{"compound": "Rb3Ca2VMo2O12", "space_group": "C2", "method": "DFT-HSE06", "phonon thermal conductivity in the direction of highest conductivity at 300 K from HSE06 Boltzmann transport calculations [W m⁻¹ K⁻¹]": 0.96}